Calculated properties

Task: estimate the r²SCAN+rVV10 result for rhombohedral Co3Pt2Al3 (R-3m, no. 166) (at the lattice parameters of Co3Pt2Ni3).
Answer: density of states within about 0.2 eV of the Fermi level 0.358 states/eV per atom, spin polarisation near the Fermi level -20.89 % and largest spin moment on one atom 1.882 μB

Task: estimate the r2SCAN result for tetragonal Mn4AuAl5 (P4/mmm, no. 123).
Answer: density of states within about 0.2 eV of the Fermi level 0.483 states/eV per atom, spin polarisation near the Fermi level -24.13 % and largest spin moment on one atom 2.953 μB

Task: estimate the PBEsol result for hexagonal Co2Ag2GaSb (P-6m2, no. 187).
Answer: density of states within about 0.2 eV of the Fermi level 0.822 states/eV per atom

Task: estimate the r²SCAN+SOC result for Zr2SiC (P63/mmc).
Answer: density of states within about 0.2 eV of the Fermi level 0.359 states/eV per atom

Q: What does PBEsol give for tetragonal Co6AlGa (P4/mmm, no. 123) (+1.5% (110) biaxial strain, out-of-plane dimension fixed)?
A: The density of states within about 0.2 eV of the Fermi level is 1.483 states/eV per atom, the spin polarisation near the Fermi level is -74.85 %, the largest spin moment on one atom is 1.590 μB and the mean in-plane stress, positive in tension is 6.404 GPa.

Q: What does PBEsol give for trigonal CoAu2NiIn (P3m1, no. 156) (at the lattice parameters of CoAu2AgIn)?
A: The density of states within about 0.2 eV of the Fermi level is 1.303 states/eV per atom, the spin polarisation near the Fermi level is -60.03 % and the largest spin moment on one atom is 1.453 μB.

Q: What does r²SCAN+D3(BJ) give for hexagonal Sb2Te (P-3m1) (+3% uniaxial strain along [11-20], other dimensions held)?
A: The density of states within about 0.2 eV of the Fermi level is 0.065 states/eV per atom, the energy relative to the unstrained cell is 7.257 meV/atom and the uniaxial stress, positive in tension is 2.390 GPa.

Q: What does PBEsol give for orthorhombic CaGd3Se4 (Cmmm, no. 65) (remark: not the ground state)?
A: The density of states within about 0.2 eV of the Fermi level is 1.166 states/eV per atom, the spin polarisation near the Fermi level is -68.97 %, the shear modulus (Hill average) is 43.25 GPa, the Young's modulus (Hill average) is 107.7 GPa, the largest spin moment on one atom is 6.807 μB and the Poisson's ratio (Hill average) is 0.245.

Task: estimate the PBEsol result for tetragonal LuPt2Al2 (P4/nmm, no. 129) ([110] axis strained uniaxially by -1%).
Answer: density of states within about 0.2 eV of the Fermi level 0.453 states/eV per atom, energy relative to the unstrained cell 0.868 meV/atom and uniaxial stress, positive in tension -1.621 GPa

Q: What does r2SCAN give for monoclinic Fe9Ge (C2/m, no. 12) ([001] axis strained uniaxially by +1.6%)?
A: The density of states within about 0.2 eV of the Fermi level is 0.397 states/eV per atom, the spin polarisation near the Fermi level is -10.17 % and the largest spin moment on one atom is 2.594 μB.

Q: What does PBEsol give for CaFe3O4 (Pm-3m) (spins 120° order)?
A: The density of states within about 0.2 eV of the Fermi level is 0.944 states/eV per atom, the largest spin moment on one atom is 3.363 μB and the energy relative to the parallel start is 153.4 meV per Fe atom.

Task: estimate the PBEsol result for orthorhombic ZrTiIr (Imma, no. 74) ((001) in-plane biaxial strain of +0.5%).
Answer: density of states within about 0.2 eV of the Fermi level 0.800 states/eV per atom, energy relative to the unstrained cell 0.622 meV/atom and mean in-plane stress, positive in tension 1.282 GPa

Q: What does MS-B86bl give for cubic TaIr7 (Fm-3m, no. 225)?
A: The density of states within about 0.2 eV of the Fermi level is 0.757 states/eV per atom.

Task: estimate the LDA result for orthorhombic CaCd2O3 (Cmmm, no. 65).
Answer: density of states within about 0.2 eV of the Fermi level 0.131 states/eV per atom

Q: What does HSE06 give for hexagonal Zr6SnBi2 (P-62m, no. 189)?
A: The density of states within about 0.2 eV of the Fermi level is 0.258 states/eV per atom, the shear modulus (Hill average) is 49.49 GPa, the Young's modulus (Hill average) is 129.4 GPa, the elastic constant C11 is 182.7 GPa, the elastic constant C12 is 95.14 GPa and the elastic constant C13 is 75.17 GPa.

Q: What does LAK give for tetragonal ZnY2Pd3 (P4/mmm, no. 123) ((001) in-plane biaxial strain of +2%) (remark: doubtful: the k-mesh, or the interpolation on it, may be too coarse)?
A: The density of states within about 0.2 eV of the Fermi level is 0.474 states/eV per atom.